Computed values

Measurements on PdSe2 (Pbca) find a band gap of 0.4 eV (orthorhombic, polycrystal, thermal gap, p-type).
Q: What does r²SCAN0 give for orthorhombic PdSe2?
A: The computed band gap is 2.1 eV.